Calculated properties

* 2H-MoTe2 [P63/mmc, no. 194], Fe_i center, in the growth that favours it most, with chemical potentials relative to the elements of 0 eV for Fe: r2SCAN+rVV10 with HSE06 band edges (remark: a lower state may be missing; not checked against measurements) formation energy at the VBM for charge state +2 1.22 eV, formation energy at the VBM for charge state +1 0.76 eV, formation energy at the VBM for charge state 0 1.39 eV, formation energy at the VBM for charge state -1 2.55 eV, defect formation energy at mid-gap 1.35 eV
* cubic Ta [Im-3m, no. 229], He_i center, under 1 bar of He, if no compound forms: RPBE on rescaled r2SCAN geometries (remark: not checked against measurements) log10 of the helium solubility (atoms per host atom) at 100 °C -55.1, log10 of the helium solubility (atoms per host atom) at 400 °C -33.0, log10 of the helium solubility (atoms per host atom) at 800 °C -22.7
* a-In-Ga-O (cation ratio In:Ga = 3:1), Ga atom (bonded to 5 O at 1.95 to 2.04 Å), defect-free, quenched sample 5: LAK on r2SCAN geometries (remark: such values missed their lab check; a learned potential made the glass) ⁷¹Ga NMR quadrupolar coupling parameter C_Q 15.8 MHz
* amorphous In-Zn oxide (In:Zn = 1:2), Zn atom (bonded to 4 O at 1.98 to 1.99 Å), defect-free, quenched sample 7: r2SCAN with semicore states (remark: such values missed their lab check; a learned potential made the glass; the sign means little, as η is near 1) nuclear quadrupole coupling constant C_Q of ⁶⁷Zn 12.7 MHz
* CH3 adsorbed on Al-terminated RuAl(100) with 3.1 Cp groups per nm² adsorbed beforehand, 1.61 nm² cell: rev-vdW-DF2 (remark: this method missed its lab check on clean surfaces; the clean surface's cell may differ in width) E_ads − E_ads(clean surface), positive if weaker 0.35 eV
* non-crystalline In–Ga–Zn oxide with [In]:[Ga]:[Zn] = 5:1:3, 15 O atoms (those within 4 Å of the defect) at an O vacancy holding one H (charge -1; as H on metal; the missing O was bonded to 3 In and 1 Zn; nearest metals In at 1.6 Å, In at 2.0 Å, Zn at 2.1 Å, In at 2.7 Å and In at 3.4 Å): DFT-r2SCAN (remark: not checked against measurements; a learned potential made the glass; it may ionize in a larger cell; metals trap two of the electrons, and in HSE06 such forms are almost never as stable as charge +1; without the cell's charged background, about 0.2 eV higher per unit of positive charge) initial-state contribution to the mean oxygen 1s binding-energy shift from the same atoms in the absence of the defect -0.06 eV
* Ru(0001) with 0.25 ML of O in hcp hollows, (2×2), band of the C-C stretch of CH bonded to two C and two Ru (mixed with the bend of CH bonded to two C and two Ru; C-C stretch of CH bonded to two C and Ru; one mode per cell) at the reacting site after the step RuCp2 → C10H9Ru* + H* (RuCp2 dissociates at a C-H bond of a ring), 1.0 nm² cell: rev-vdW-DF2 (remark: such values missed their lab check in r2SCAN+rVV10; the product may have lower forms) band position (harmonic approximation) 947 cm-1
* AlN, Be_Al–Zr_Al pair, charge +1, spin 1/2, about C1 symmetry, nucleus: Zr with 5 N at 2.02 to 2.90 Å, part of the defect, 3.79 Å from the atom with the most spin: DD-PBE0 on HSE06 geometries spin density integrated over the atom's Voronoi cell -0.001 electrons
* OZn, Cu_Zn–Li_Zn pair, charge 0, spin 1, about Cs symmetry, nucleus: Cu with 4 O at 1.85 to 1.92 Å, part of the defect and with the most spin: PBEsol on HSE06 geometries (remark: not checked against measurements) copper-63 quadrupolar coupling constant 39.7 MHz
* a single Co adatom on Ir(111) with a quarter monolayer of O: DFT-PBEsol (remark: not checked against measurements; the adatom is metastable, as it's lower once it enters or rearranges the surface; it may sink or react before it hops; functionals disagree on its spin; the added element's arrangement is assumed) ΔE_hop, easy direction 0.877 eV
* C on O's site with added H near the interface of amorphous Al2O3 on amorphous InGaZn4O7, 0.3 Å into the amorphous Al2O3 from interface 1: HISS (remark: one site in one model; one charge is only metastable; includes a wider rearrangement of the stack; the same calculation in HSE06 missed its lab check) Fermi level above the amorphous InGaZn4O7 VBM at which charge states +3 and +2 have equal formation energy 3.88 eV
* bare NiSi(010), in the setting Pnma, whose b is the shortest axis, surface Ni atom (bonded to 6 Si, and to Ti of the adsorbate; 1.4 Å below the adsorbate-free surface's top heavy atom) beside intact adsorbed Ti(OMe)4, coverage 0.89 per nm²: r2SCAN ΔSCF on r2SCAN+rVV10 geometries (remark: its lab check passed, but had no case like this; the thin slab distorts; the surface is metastable, as it has a lower form; partly dissociated, with a bond stretched by over 18%) EB(Ni 2p3/2) − EB(substrate Ni 2p3/2) -0.24 eV, initial-state part of BE(Ni 2p3/2) − BE(substrate Ni 2p3/2) -0.20 eV, Ni 2p3/2 final-state shift vs. the substrate line -0.04 eV